First-principles data

1. ordered CdSe0.75Te0.25 (P4/mmm), Bi atom occupying a Te lattice site, 1 in 4: GGA-PBEsol (remark: doubtful) substitution energy 1.2 eV
2. SrAgAs (P63/mmc), Mg atom occupying an Ag lattice site, 1 in 8: SevenNet-l3i5 (machine-learned potential) substitution energy -0.1 eV
3. trigonal Se (P3121), As substituting for Se, 1 in 27: PET-OMat-S (machine-learned potential) substitution energy 0.2 eV
4. TiMoSe2Te2 (P-6m2), Br substituting for Se, under -0.8% of biaxial strain in the (0001) plane (on the ordered crystal's own axes), 1 in 8: DFT-LDA (remark: doubtful: it includes the strain energy of another functional's geometry) substitution energy 0.7 eV
5. ordered Ge0.75Si0.25 (P3m1), Al atom occupying a Si lattice site (site 1 of 2), 1 in 8: GGA-PBEsol (remark: doubtful: it includes the strain energy of another functional's geometry) substitution energy 0.3 eV
6. STO (P4/mbm), Cl atom occupying an O lattice site (site 2 of 2), 1 in 18: vdW-DF-C09 (remark: doubtful: it includes the strain energy of another functional's geometry) substitution energy 3.7 eV
7. WMo3Se2Te6 (P3m1), As atom occupying a Te lattice site (site 4 of 6), 1 in 18: DFT-LDA (remark: doubtful: it includes the strain energy of another functional's geometry) substitution energy 0.5 eV
8. MoReS3Te (P3m1), Sb substituting for Te, 1 in 4: PET-MAD-S 1.6 (machine-learned potential) (remark: doubtful: it includes the strain energy of another functional's geometry) substitution energy -0.5 eV
9. ordered Hf0.25Ti0.75N (Cmmm), Zr atom occupying a Ti lattice site (site 1 of 2), 1 in 12: PW91 (remark: doubtful: it includes the strain energy of another functional's geometry) substitution energy 0.2 eV
10. tetragonal diplatinum silicide, Al atom occupying a Si lattice site, 1 in 8: GGA-PBE (remark: doubtful: it includes the strain energy of another functional's geometry) substitution energy -0.6 eV
11. Sc2Sb2SeTe5 (Cm), Sn atom occupying a Sc lattice site (next to 1 Sb, 1 Sc and 7 Te), 1 in 6: GGA-PBEsol substitution energy 2.7 eV
12. A15 trivanadium silicide, Nb atom occupying a vanadium lattice site, 1 in 24: MACE-MPA-0 (machine-learned potential) substitution energy 0.4 eV
13. HfSiTe (P4/nmm), Br substituting for Te, 1 in 8: PET-OMAD-S (machine-learned potential) (remark: doubtful: it includes the strain energy of another functional's geometry) substitution energy -0.6 eV
14. Si3CGe2 (Cm), B atom occupying a C lattice site (site 1 of 2), 1 in 6: rev-vdW-DF2 (remark: doubtful: it includes the strain energy of another functional's geometry) substitution energy -0.7 eV
15. ordered Ge0.75Si0.25O2 (C2), In atom occupying a Ge lattice site (site 2 of 2), 1 in 6: GGA-PBE (remark: doubtful: it includes the strain energy of another functional's geometry) substitution energy 3.0 eV
16. HfTi2N3 (P-3m1), B substituting for N (next to 3 Hf and 3 Ti), 1 in 12: SevenNet-0 (machine-learned potential) substitution energy 2.6 eV
17. 3C-SiC (F-43m), B substituting for Si, 1 in 27: SevenNet-l3i5 (machine-learned potential) substitution energy 1.5 eV
18. Si5C (I-4m2), As substituting for C, 1 in 5: LAK (remark: doubtful: it includes the strain energy of another functional's geometry) substitution energy -1.6 eV
19. MoAsBr, Cl atom occupying a Br lattice site in a sheet, 1 in 12: DFT-LDA (remark: doubtful: it includes the strain energy of another functional's geometry) substitution energy -0.7 eV
20. ordered In0.5Ga0.5Se (P3m1), Zn atom occupying a Ga lattice site (site 1 of 2), 1 in 8: PBE+D3(BJ) (remark: doubtful) substitution energy 0.5 eV
21. CaMgNi4 (F-43m), In atom occupying a Mg lattice site, 1 in 4: GGA-PBEsol substitution energy -0.2 eV
22. B20 cobalt monogermanide, As atom occupying a Ge lattice site, 1 in 16: r2SCAN meta-GGA (remark: doubtful: it includes the strain energy of another functional's geometry) substitution energy 0.3 eV
23. PtPdSi (I-4m2), Au atom occupying a Pt lattice site, 1 in 8: MACE-MPA-0 (machine-learned potential) (remark: doubtful) substitution energy 1.4 eV
24. WMoS2Se2 (P3m1), I atom occupying a Se lattice site (site 1 of 4), 1 in 12: PET-OMat-S+D3(BJ) (machine-learned potential) substitution energy 1.1 eV